Computed values

At the HSE06 level, a V_O complex with 2 N replacing 2 neighboring O, near the a-Al$_{2}$O$_{3}$/a-InGaZn$_{4}$O$_{7}$ interface (0.1 angstroms inside the Al$_{2}$O$_{3}$ (amorphous) from interface 1) (remark: one site in one model; involves a charge at which two N have bonded as N2 or its anion; the defect moves or rebonds away from this site; this method missed its lab check) shows an isotropic N-14 hyperfine coupling of the atom with the most spin (charge state +5) of 11.1 MHz.
According to PBEsol ΔSCF on r2SCAN+rVV10 geometries, a C atom (in C4H12N2Zr; bonded to 3 H and N; one of 4 alike) of the adsorbed product of the step O-H* + O-Zr(NMe2)3* → (O)2Zr(NMe2)2* + HNMe2 (earlier: Zr(NMe2)4 binds at O-H and loses NMe2 as HNMe2) on a-InGaZnO$_{4}$ (6.9 OH/nm²) (surface concentration Γ = 0.86 nm⁻²) (remark: not checked against measurements; one small patch, and a learned potential made the glass; the surface is metastable, as it has a lower form; the product may have lower forms) has a core-level C 1s binding-energy shift (relative to C bonded to 3 H and N in gaseous Zr(NMe2)4, a mean over 8 such atoms) of -0.85 eV.
According to r2SCAN+rVV10//rev-vdW-DF2, atomic Al adsorbed on Al-terminated γ-TiAl(110) precovered with 17.5 Al per nm² (1.37 nm² cell) (remark: the same calculation in rev-vdW-DF2 missed its lab check on clean surfaces; the slab's lower magnetic state isn't used) has a formation energy (against Al(s)) of 0.15 eV and a change in adsorption energy from the clean surface (positive if weaker) of -0.15 eV.
According to PBEsol + Landauer transport, substitutional Ti on the Ni site at the Σ5(210)[001] symmetric tilt grain boundary of CsCl-type NiAl (solute coverage of 5.45 nm⁻²) (remark: the same calculation in r2SCAN missed its lab check on pure metals' clean boundaries; the solute changed the boundary's structure; may not be converged) has a specific resistance added to the clean boundary's of 0.205 fΩ m², a specific resistance of 0.988 fΩ m², a mean electron reflection probability of 50.2 % and a Landauer conductance per area of 0.5083 ×10¹⁵ S/m².
According to transition-state theory on rev-vdW-DF2//r2SCAN+rVV10, the reaction Si-N-H* + Si2Cl6 → Si-N-Si(SiCl3)Cl2* + HCl (next cycle's ligand exchange; following N-H* + SiCl4 → N-SiCl3* + HCl and then N-SiCl3* + NH3 → N-SiCl2(NH2)* + HCl and then N-SiCl2(NH2)* + NH3 → N-SiCl(NH2)2* + HCl and then N-SiCl(NH2)2* + NH3 → N-Si(NH2)3* + HCl; the grafted Si is bonded to one NH of the surface; SiCl3 = trichlorosilyl) on β-Si3N4(0001) with 6.0 NH2 and 6.0 NH per nm² (1.50 nm² cell) (remark: r2SCAN+rVV10 missed its lab check on barriers; the products lie above the transition state) has a log10 of the rate constant of crossing the barrier in s⁻¹ (from the adsorbed state, 100 °C) of 10.8, a log10 of the rate constant of crossing the barrier in s⁻¹ (from the adsorbed state, 200 °C) of 11.4, a log10 of the rate constant of crossing the barrier in s⁻¹ (from the adsorbed state, 300 °C) of 11.8 and a log10 of the rate constant of crossing the barrier in s⁻¹ (from the adsorbed state, 400 °C) of 12.2.
According to r2SCAN, C on Si's site near the interface of SiO2 on Si(001) (model 3) (1.4 Å into the amorphous SiO2 from interface 2, at a site bonded to 4 O) (remark: one site in one model; one charge is only metastable; the same calculation in HSE06 missed its lab check) has a transition level above valence band of Si (0/-1) of 2.01 eV.
According to PBEsol ΔSCF on r2SCAN geometries, H$_\text{i}$ in zinc-blende ZnS (charge -1, atom: S with 4 Zn at 2.31 to 2.67 Å, 4.5 Å from the defect) (remark: such values missed their lab check, which had only other elements) has a core-level S 2p binding-energy shift (relative to the perfect crystal) of -0.64 eV.
At the rev-vdW-DF2 level, CH2OH adsorbed on Mo(110) precovered with 1.8 CH2CHCHCH2 per nm² (1.12 nm² cell) (remark: the layer has a lower arrangement that the search missed) shows a net Bader charge on the adsorbate of -0.56 e, a work function change on adsorption of -0.20 eV and a highest harmonic wavenumber of the adsorbate of 3450 cm-1.
At the HSE06 on r2SCAN geometries level, GaAlAs2 (P-4m2) with O on 6.25% of the As sites (1.4×10²¹ cm⁻³) (ordered alloy, periodic array of neutral dopants, at the undoped r2SCAN lattice, site symmetry mm2, no spin-orbit coupling) (remark: not checked against measurements; another form is close in energy, and other methods may prefer it) shows an energy of the conduction valley at Γ relative to the band edge (undoped host) of 0.049 eV and an energy of the conduction valley at 0.94 of the way from Γ to M relative to the band edge (undoped host) of 0.254 eV.
According to r2SCAN, an O atom (bonded to 1 Ga and 2 Zn; 3.17 Å from the defect) at an O vacancy holding two H (charge +2; as one H on metal and a hydroxyl; the missing O was bonded to 1 Ga and 3 Zn; nearest metals Ga at 1.7 Å, Zn at 2.3 Å, Zn at 2.8 Å, Zn at 3.0 Å and Zn at 3.4 Å) in amorphous gallium zinc oxide with an atomic Ga:Zn ratio of 1:2 (remark: not checked against measurements; a learned potential made the glass; without the cell's charged background, about 0.2 eV higher per unit of positive charge; with the core hole its sign may differ) has an initial-state O 1s binding-energy shift (relative to its element's mean in the defect-free film) of 0.24 eV and an initial-state O 1s binding-energy shift (relative to the same atom without the defect) of 0.32 eV.
At the HSE06 ΔSCF on r2SCAN+rVV10 geometries level, a surface O atom (bonded to H and Hf, and to Zr of the adsorbate; accepting an H bond from O, donating an H bond to O; 0.2 Å below the adsorbate-free surface's top heavy atom) beside reacted Zr(NMe2)4 (turned into C8H26N4Zr (with H2 from the slab, on O)) on hydroxylated monoclinic HfO2(-111), with 2.3 terminal OH, 2.3 bridging OH and 2.3 H2O per nm² (coverage 0.76 per nm²) (remark: its lab check passed, but had no case like this; other products may be lower) shows a core-level O 1s binding energy (from the vacuum level of the adsorbate-free surface, calibrated to one measured line) of 536.35 eV and a core-level O 1s binding-energy shift (relative to the substrate's own line) of 1.62 eV.
According to r2SCAN, an O atom (bonded to 2 In and 1 Zn at 1.96 to 2.13 Å) in amorphous In-Zn oxide (In:Zn = 2:1) (defect-free, quenched sample 6) (remark: such values missed their lab check; a learned potential made the glass) has a quadrupole coupling C_Q of ¹⁷O of 3.05 MHz and a field-gradient asymmetry η of 0.64.
According to HISS, interstitial O near the interface of amorphous HfO2 on amorphous InGaZnO4 (3.8 Å into the amorphous HfO2 from interface 1, bonded to 3 Hf at charge +2, bonded to 1 Ga + 2 Hf + 1 In at charge -2, Fermi level at the VBM of amorphous InGaZnO4, against O2 molecules) (remark: one site in one model; the defect moves or rebonds away from this site; not converged with the cell's size; not checked against measurements) has a formation energy (charge +2) of -3.76 eV.
At the r2SCAN ΔSCF on r2SCAN+rVV10 geometries level, a Ti atom (in Cl3Ti; bonded to 3 Cl, and to As of the surface) of the adsorbed product of the step TiCl4 → TiCl3* + Cl* on bare GaAs(110) (coverage 0.74 per nm²) (remark: not checked against measurements; the product may have lower forms; less sure, as electrons probably drifted into a level that the hole pulls down; less sure for a transition metal in a compound) shows a core-level Ti 2p3/2 binding-energy shift (relative to Ti bonded to 4 Cl in gaseous TiCl4) of -3.54 eV and a final-state (screening) part of the Ti 2p3/2 shift (relative to Ti bonded to 4 Cl in gaseous TiCl4) of -3.09 eV.
At the LAK level, H replacing O in amorphous HfO$_{2}$ between ruthenium (0001) electrodes (in amorphous HfO$_{2}$, 9.0 Å from the outermost electrode layer at interface 1, site with 3 Hf nearest neighbours, areal density 10.5×10¹³ cm⁻²) (remark: one site in one model; includes another atom's leaving its site; another charge is nearly as low) shows a charge state at the electrode's Fermi level of 1 e, a number of Bader electrons that the electrode gains from the defect of 0.41 and a Bader charge of the H atom of -0.63 e.
At the r2SCAN level, an In atom (bonded to 4 O; to 5 O without the defect; 3.49 Å from the defect) at an O vacancy holding two H (charge +2; as one H on metal and a hydroxyl; the missing O was bonded to 2 In and 1 Ga; nearest metals Ga at 1.7 Å, In at 2.3 Å, In at 2.9 Å, In at 3.3 Å and Zn at 3.4 Å) in amorphous oxide with a metal composition of In:Ga:Zn = 3:1:1 (remark: such values missed their lab check, which had only other elements; a learned potential made the glass; includes a lasting rearrangement of the glass) shows a quadrupole coupling C_Q of ¹¹⁵In of -272 MHz and a field-gradient asymmetry η of 0.58.
According to r2SCAN+rVV10, the reaction O-H* + TiCp(NMe2)3 → O-Ti(C5H5)(NMe2)2* + HNMe2 (first ligand exchange) on hydroxylated α-Al2O3(0001), with 15.3 bridging OH per nm² (1.37 nm² cell) (remark: other bonds change too) has a length of the new Ti-O bond in the product of 1.82 Å.
According to LAK ΔSCF on r2SCAN geometries, a Ga atom (neighbours O at 1.79, 1.84, 1.88 and 1.89 Å; nearest metal Ga at 2.96 Å; 1.93 Å from the defect) at an O vacancy (charge +2; the missing O was bonded to 1 In and 2 Ga; nearest metals Ga at 1.9 Å, Ga at 2.3 Å, In at 2.5 Å, In at 3.0 Å and Ga at 3.2 Å) in amorphous In-Ga-Zn oxide (In:Ga:Zn = 2:3:1) (remark: not checked against measurements; a learned potential made the glass; without the cell's charged background, about 0.2 eV higher per unit of positive charge) has a core-level Ga 2p binding-energy shift (relative to its element's mean in the defect-free film) of 0.38 eV.
According to r2SCAN+rVV10, polar orthorhombic (Pca21) ZrO2 with Be on 3.12% of the cation sites and compensating vacancies on 1.56% of the O sites ((111) film at +2% biaxial strain, one quasi-random Zr31BeO63 cell, uniform polarization reversal with the polar and spacer layers swapping roles) has a volume per cation site (at the transition state) of 34.54 Å³ and a calculated band gap (at the transition state) of 4.3 eV.
At the RPBE on r2SCAN geometries level, a recoiling Ga atom in GaSb [F-43m] (bonded to 4 Sb, 144-atom cell at 0 K, kicked along [-1 1 0.2], 43° from pointing at a bonded neighbour, on a line that passes 0.6 Å from the Ga atom 4.3 Å ahead, one trajectory after a recoil of 7.57 eV) (remark: not checked against measurements) shows an energy stored in the relaxed damage of 3.13 eV.
According to r2SCAN, Mn$_\text{i}$ in Ta$_{4}$N$_{3}$ [I4/mmm] (vacancy-ordered rock-salt structure) (remark: not checked against measurements; the ideal crystal is unstable in this method) has a solution energy (against bulk Mn) of 5.19 eV.
At the PBEsol on HSE06 geometries level, the V$_\text{O}$-Nb$_\text{Zr}$ complex in monoclinic ZrO$_{2}$ [P2$_{1}$/c] (charge 0, spin 1/2, on the O site with 4 Zr at a mean 2.21 Å, about C1 symmetry, nucleus: Zr with 6 O at 2.03 to 2.31 Å, 3.35 Å from the atom with the most spin) (remark: hardly checked against measurements for such a metal; the isotropic part is numerically unsure by about 3 MHz; the isotropic part lacks core polarization) shows an isotropic ⁹¹Zr hyperfine coupling a of 5.99 MHz.
At the RPBE//rev-vdW-DF2 level, the SiH$_{2}$Cl$_{2}$* → SiHCl$_{2}$* + H* step on a CoSi(100) slab with Co/Si termination and 0.6 iPr-dad per nm² already adsorbed (1.56 nm² cell, iPr-dad: 1,4-diisopropyl-1,4-diazabutadiene) (remark: not checked against measurements; an adsorbed state may be short-lived) shows a reaction energy (each species adsorbed separately) of 0.25 eV.
At the HSE06 level, Si on Hf's site near the interface of monoclinic HfO2(001) on amorphous SiO2 (3.9 Å into monoclinic HfO$_{2}$ from interface 1, site bonded to 7 O) (remark: one site in one model; this method missed its lab check) shows an effective correlation energy U (charge -1) of -0.13 eV.
At the rev-vdW-DF2 level, interstitial P in the subsurface region of the Mo/Si-terminated tetragonal MoSi$_{2}$(110) surface (1.9 P nm⁻², minimum-energy site for 2.15 Å ≤ depth ≤ 4.3 Å) (remark: this method missed its lab check on pure metals; metastable, as a structure with a displaced host atom lies over 1 eV lower) shows an absorption energy (P taken from gaseous PH3 minus 3/2 H2, negative if exothermic) of 4.87 eV and an energy relative to P on the surface of 6.60 eV.
According to CCSD(T)//PBE0-D3(BJ), the gas-phase reaction Cu(MeCp) → Cu + MeCp (remark: not checked against measurements; the program warned about an electronic state) has a bond dissociation enthalpy at 298 K of 247.6 kJ/mol.
At the r2SCAN level, Li_i at the Ga-terminated core of the 90° Shockley partial in GaP [F$\bar{4}$3m] (Burgers vector 1/6⟨112⟩, line along ⟨110⟩, glide plane (111), core structure: glide set, with the double-period reconstruction, one defect per 15.4 Å of line) shows a distance from Li to its nearest atom (at the core, charge +1) of 2.54 Å, a Löwdin charge of Li (at the core, charge +1) of 0.78 e, a distance of its best site from the core's centre (charge +1) of 1.4 Å and an excess Voronoi volume of its best site in the clean core (charge +1) of 3.3 %.
According to HSE06, Bi on Si's site next to Zn on Si's site in diamond cubic Si [Fd-3m] (charge 0, spin 1/2, about Cs symmetry, nucleus: Si with 4 Si at 2.36 Å, 3.75 Å from the atom with the most spin, mean of 2 alike) (remark: probably depends on the cell's size; the isotropic part lacks core polarization) has an isotropic ²⁹Si hyperfine coupling a of -9.78 MHz and an axial ²⁹Si hyperfine coupling b (A∥ = a + 2b) of -4.44 MHz.
At the r2SCAN level, a single quintuple layer of AlInTe$_{3}$ in the α-In$_{2}$Se$_{3}$ type with Te-Al-Te-In-Te atomic sheets from the bottom (reversed polarity (4-fold metal at top), cell clamped to the polar one (4-fold metal at bottom)) (remark: not checked against measurements) shows an energy relative to the polar form of 74.60 meV per 5-atom cell and an electrostatic potential step (vacuum above minus below) of 1.172 V.
At the HSE06 level, an N atom (bonded to 2 Si at 1.61 to 1.64 Å with an angle of 117°; 0.0 Å from the defect's centre; 4.4 Å into the amorphous Si3N4 from the interface) at an N dangling bond (backed by two Si) (charge -1; 4.4 Å into the amorphous Si3N4 from the interface) in a stack of Si$_{3}$N$_{4}$ capped with SiO$_{2}$ (remark: one small model of the interface) shows an intrinsic-atomic-orbital (IAO) charge of N (ground state) of -1.17 e.
According to r2SCAN on r2SCAN+rVV10 geometries, a Cl atom (in Cl4Ta; bonded to Ta; one of 2 alike) of the adsorbed product of the step TaCl5 → TaCl4* + Cl* on uncovered (111) face of platinum (surface concentration Γ = 0.94 nm⁻²) (remark: the program warned about the relaxation's electronic state; the product may have lower forms) has a Bader charge of Cl (ground state) of -0.51 e, a Bader charge of Cl (with the core hole, counting its charge) of 0.05 e and an adsorbate's gain of Bader electrons with the core hole (which overstates the charge transfer) of 0.72.
At the LDA level, wz-AlN:B,Y with 4.17% B and 4.17% Y as percentages of all cation sites (zero stress, single Al$_{44}$B$_{2}$Y$_{2}$N$_{48}$ SQS, homogeneous polarization switching via the nonpolar h-BN-like phase) shows a spontaneous polarization (half the charge switched along c) of 135.1 μC/cm².